Calculated properties

| formula | symmetry | functional | result |
|---|---|---|---|
| CdBe3Te4 (cadmium beryllium telluride) | I-42m, No. 121 | hybrid DFT (HSE06) | complexity factor of the holes in HSE06 0.8; hole mass in HSE06, in the lightest direction 0.37 mₑ; hole mass in HSE06, in the heaviest direction 0.49 mₑ; least vertical distance from the holes' band to the next, near its edge, in HSE06 0.10 eV; assured complexity factor of the holes in HSE06 0.8; assured density-of-states mass of the holes in HSE06 0.34 mₑ |
| ZnBe3Se4 (zinc beryllium selenide) | C2, No. 5 | hybrid DFT (HSE06) | complexity factor of the holes in HSE06 1.6; hole mass in HSE06, in the lightest direction 0.57 mₑ; hole mass in HSE06, in the heaviest direction 0.66 mₑ; least vertical distance from the holes' band to the next, near its edge, in HSE06 0.02 eV; assured complexity factor of the holes in HSE06 1.6; assured density-of-states mass of the holes in HSE06 0.81 mₑ |
| CdBeTe2 (cadmium beryllium telluride) | P3m1, No. 156 | hybrid DFT (HSE06) | complexity factor of the holes in HSE06 1.8; hole mass in HSE06, in the lightest direction 0.24 mₑ; hole mass in HSE06, in the heaviest direction 3.41 mₑ; least vertical distance from the holes' band to the next, near its edge, in HSE06 0.51 eV; assured complexity factor of the holes in HSE06 1.8; assured density-of-states mass of the holes in HSE06 0.51 mₑ |
| Hg2AgBS4 | Pmn21, No. 31 | hybrid DFT (HSE06) | complexity factor of the holes in HSE06 1.7; hole mass in HSE06, in the lightest direction 0.89 mₑ; hole mass in HSE06, in the heaviest direction 1.44 mₑ; least vertical distance from the holes' band to the next, near its edge, in HSE06 0.02 eV; assured complexity factor of the holes in HSE06 1.7; assured density-of-states mass of the holes in HSE06 1.64 mₑ |
| Mg3SeS2 | Immm, No. 71 | hybrid DFT (HSE06) | complexity factor of the holes in HSE06 4.1; hole mass in HSE06, in the lightest direction 0.28 mₑ; hole mass in HSE06, in the heaviest direction 39.14 mₑ; least vertical distance from the holes' band to the next, near its edge, in HSE06 0.13 eV; assured complexity factor of the holes in HSE06 2.6; assured density-of-states mass of the holes in HSE06 1.27 mₑ |
| BeSrPF | P4/nmm, No. 129 | hybrid DFT (HSE06) | complexity factor of the holes in HSE06 5.5; hole mass in HSE06, in the lightest direction 0.41 mₑ; least vertical distance from the holes' band to the next, near its edge, in HSE06 0.05 eV; assured complexity factor of the holes in HSE06 4.7; assured density-of-states mass of the holes in HSE06 1.68 mₑ |
| MgBeTe2 (magnesium beryllium telluride) | I-42d, No. 122 | hybrid DFT (HSE06) | complexity factor of the holes in HSE06 1.0; hole mass in HSE06, in the lightest direction 0.56 mₑ; hole mass in HSE06, in the heaviest direction 0.65 mₑ; least vertical distance from the holes' band to the next, near its edge, in HSE06 0.02 eV; assured complexity factor of the holes in HSE06 1.0; assured density-of-states mass of the holes in HSE06 0.63 mₑ |
| CdGeN2 (cadmium germanium nitride) | I-42d, No. 122 | hybrid DFT (HSE06) | complexity factor of the holes in HSE06 1.7; hole mass in HSE06, in the lightest direction 0.93 mₑ; hole mass in HSE06, in the heaviest direction 1.22 mₑ; least vertical distance from the holes' band to the next, near its edge, in HSE06 0.20 eV; assured complexity factor of the holes in HSE06 1.0; assured density-of-states mass of the holes in HSE06 0.81 mₑ |